NaCaLuH6 in P-6, no. 174, under biaxial strain of -0.8% in the (11-20) plane by HSE06 => perpendicular strain ε_⊥ along the (11-20) normal 0.396 %
corundum-type Mg4Ta2O9 in P-3c1, -1% biaxial strain in the (11-20) plane by PBEsol => perpendicular strain ε_⊥ along the (11-20) normal 0.733 %
Ru2B3 in P63/mmc, no. 194, under biaxial strain of -1% in the (11-20) plane by r2SCAN => perpendicular strain ε_⊥ along the (11-20) normal 0.778 %
hexagonal WC, under biaxial strain of -0.75% in the (11-20) plane by r2SCAN => perpendicular strain ε_⊥ along the (11-20) normal 0.473 %
Ta2W9Mo in P-3m1, no. 164, under biaxial strain of +0.8% in the (11-20) plane by r2SCAN => perpendicular strain ε_⊥ along the (11-20) normal -0.689 %
Hg2Cd6S7Se in P3m1, no. 156, under biaxial strain of +1% in the (11-20) plane by HSE06 => perpendicular strain ε_⊥ along the (11-20) normal -1.078 %
AlSiSb in P3m1, no. 156, under biaxial strain of -1.5% in the (11-20) plane by r2SCAN => perpendicular strain ε_⊥ along the (11-20) normal 0.935 %
BaAgBi in P63/mmc, +1.5% biaxial strain in the (11-20) plane by PBEsol => perpendicular strain ε_⊥ along the (11-20) normal -0.891 %
Pb5CdSe3Te3 in P3m1, -4.5% biaxial strain in the (11-20) plane by HSE06 => perpendicular strain ε_⊥ along the (11-20) normal 4.967 %
B8 AlP, under biaxial strain of -0.75% in the (11-20) plane by r2SCAN => perpendicular strain ε_⊥ along the (11-20) normal 0.514 %
CsPdO6Br in P312, +1.5% biaxial strain in the (11-20) plane by HSE06 => perpendicular strain ε_⊥ along the (11-20) normal -0.807 %
CdHgSTe in P3m1, +1.5% biaxial strain in the (11-20) plane by r2SCAN => perpendicular strain ε_⊥ along the (11-20) normal -1.550 %
RbPbBi in P63mc, no. 186, under biaxial strain of +2% in the (11-20) plane by HSE06 => perpendicular strain ε_⊥ along the (11-20) normal -1.305 %
CV2 in P-3m1, no. 164, under biaxial strain of -2% in the (11-20) plane by r2SCAN => perpendicular strain ε_⊥ along the (11-20) normal 1.152 %
Ti2AlN in P63/mmc, no. 194, under biaxial strain of +0.75% in the (11-20) plane by r2SCAN => perpendicular strain ε_⊥ along the (11-20) normal -0.356 %
Sn8Ge7Si in P3m1, no. 156, under biaxial strain of +1% in the (11-20) plane by r2SCAN => perpendicular strain ε_⊥ along the (11-20) normal -0.624 %